DFT results

* TaNbC in P3m1, (11-20) surface, 6.2 Å film: PBEsol surface energy 3.65 J/m²
* Pt₃Se₄Te₂ in #12, (100) surface, film 10.1 angstroms in thickness: PBE surface energy 0.61 J/m²
* CaGeSi in R3m, (11-20) surface, 7.8 Å film: PBE+D3(BJ) (remark: doubtful: it includes the strain energy of another functional's geometry) surface energy 1.13 J/m²
* fcc Ni, (001) surface, film 15.8 angstroms in thickness: PET-OMat-S (machine-learned potential) surface energy 2.44 J/m²; vs experimental value: Ni (Fm-3m): mean surface energy = 1.82 J/m²
* BaNa₂S₂ in #164, (112̄0) surface, film 13.6 angstroms in thickness: PBEsol surface energy 0.54 J/m²
* TaWN₂ in #156, (112̄0) surface, film 9.1 angstroms in thickness: MACE-MPA-0 (machine-learned potential) surface energy 0.99 J/m²
* Nb₂C in #62, (100) surface, film 16.3 angstroms in thickness: PBEsol surface energy 3.41 J/m²
* TaW in C2/m, (100) surface, 16.0 Å film: PBEsol surface energy 3.74 J/m²
* Al₂CO in #187, (112̄0) surface, film 8.7 angstroms in thickness: PBEsol (remark: doubtful: it includes the strain energy of another functional's geometry) surface energy 1.37 J/m²
* MoB₂ in #194, (101̄0) surface, film 10.1 angstroms in thickness: LDA (remark: doubtful: it includes the strain energy of another functional's geometry) surface energy 3.22 J/m²
* CdHgZn₂S₄ in #156, (112̄0) surface, film 3.9 angstroms in thickness: r²SCAN (remark: doubtful: it includes the strain energy of another functional's geometry) surface energy 0.30 J/m²
* WC-type NbN in P-6m2, (11-20) surface, 10.3 Å film: PBEsol surface energy 3.24 J/m²